With r2SCAN, we obtain for a (1 0 1)-oriented surface of VP2 (vanadium diphosphide) in I4/mcm, no. 140 a work function Φ of 4.7 eV.

With r²SCAN+rVV10, we obtain for Bi2Sb2TeSe5 in P2/m, no. 10 an enthalpy of formation of -0.3 eV atom⁻¹.

With r2SCAN, we obtain for the (110) surface of ZrCoGa2 in I4mm a work function Φ of 4.5 eV.

With r2SCAN, we obtain for ScW2AlB4 in P63/mmc a density of 9.19 g cm⁻³, an energy above the lowest-energy combination of other phases of 95 meV per atom, a cohesive energy of the solid of 6.55 eV atom⁻¹ and an electronic DOS g(E_F) of 0.36 per eV per atom.

With r²SCAN+rVV10, we obtain for HfNa2RbCsO4 in Ima2, no. 46 a V/N of 19 Å³/atom.

With r²SCAN+U, we obtain for Rb2Ra2Mn3TeO12 in P-3m1 a total magnetic moment per atom of 0.0 μB/atom.

With r2SCAN, we obtain for the (211) surface of ThMnCu4 in F-43m a surface energy per unit area of 1.6 J/m^2.

With r2SCAN, we obtain for CuSr2SIF2 in P4/nmm, no. 129 an enthalpy of formation of -2.6 eV atom⁻¹.

With r2SCAN, we obtain for a (0001)-oriented surface of PbTiHfN in P-6m2, no. 187 a molecular H2O adsorption energy (DFT, r2SCAN) of -0.88 eV.

With PBEsol, we obtain for Cu2PbO2 in C2/c, no. 15 an enthalpy of formation of -0.7 eV atom⁻¹.

Calculations on a (0001)-oriented surface of Sc6K2Te9 in P-62m, no. 189 with r²SCAN+rVV10 yield a work function Φ of 1.1 eV.

Calculations on SrIn2S4 in Fddd with r²SCAN+rVV10 yield a bulk modulus B_0 of 41 GPa.

With r2SCAN, we obtain for BaLiB3O6 in C222_1, no. 20 a calculated band-gap energy of 4.7 eV.

With the study of a defect (r²SCAN, against HSE06's band edges), we obtain for the point defect H_{i} in ordered In0.25Al0.75Sb in I-42m, no. 121 a defect formation energy E_f (E_F at midgap, most favorable chemical potentials) of 1.77 eV.

With r²SCAN+rVV10, we obtain for a (0 1 1)-oriented surface of Ga2PtNa in Pnma, no. 62 a work function Φ of 3.2 eV.

With r2SCAN, we obtain for OI-TiO2 in Pbca a bulk modulus B_0 of 248 GPa. In experiments on TiO2 (rutile, P42/mnm), the bulk modulus is 216 GPa.

Calculations on ordered Mg0.75Zn0.25O in R-3m, no. 166 with r²SCAN+rVV10 yield an enthalpy of formation of -2.7 eV atom⁻¹.

With r2SCAN, we obtain for BeCd3O4 in Pnma, no. 62 a bulk modulus B_0 of 114 GPa.

With HSE06, we obtain for CaNaOF in P4/mmm, no. 123 a calculated band-gap energy of 5.2 eV.

With HSE06, we obtain for AlKSb4 in Pnma, no. 62 an enthalpy of formation of -0.3 eV atom⁻¹.

With r²SCAN+rVV10, we obtain for Ac5BaSb2Te3S in P4/mmm, no. 123 a bulk modulus B_0 of 55 GPa.

Calculations on Sr2Pb4O2H2S5 in R-3m, no. 166 with r²SCAN+rVV10 yield a V/N of 22 Å³/atom.

With r2SCAN, we obtain for Rh4Nb3Sb4 in P-43m, no. 215 an enthalpy of formation of -0.5 eV atom⁻¹.

Calculations on Fe3MoB4 in Pmmn, no. 59 with r2SCAN yield an enthalpy of formation of -0.3 eV atom⁻¹.